DFT results

When natroxalate (disodium oxalate) is calculated with r2SCAN, the band center of the strongest IR absorption is 1642 cm^-1, the IR intensity of the most intense mode is 1506 km/mol, the total integrated IR intensity is 3034 km/mol and the maximum polar-mode LO frequency ω_LO is 1742 cm^-1.

When Sc2TeSe2 in Immm, #71 (calculated at 300 K) is calculated with r²SCAN+rVV10, the intragrain lattice thermal conductivity along a for a grain size of 100 nm is 4.4 W m-1 K-1, the phonon thermal conductivity in the b direction inside one 100 nm grain is 5.2 W m-1 K-1 and the intragranular κ_lat along the c axis (grain size 100 nm) is 2.4 W m-1 K-1.

When K3Ag3As2 in R-3m, #166 (calculated at 300 K) is calculated with r²SCAN+rVV10, the phonon frequency at which cumulative κ_lat reaches 50% of the total is 34 cm^-1 and the phonon frequency at which cumulative κ_lat reaches 90% of the total is 118 cm^-1.

We ran r²SCAN+rVV10 and PBEsol+U on AlCrS3 in Cmc2_1, #36 and found that its high-frequency dielectric constant is 7.72, its ε_ion is 2.26, its index of refraction is 2.78, its birefringence is 0.414, its sub-bandgap reflectance is 0.222 and its high-frequency polarizability α_∞ is 15.9 Å³ per formula unit.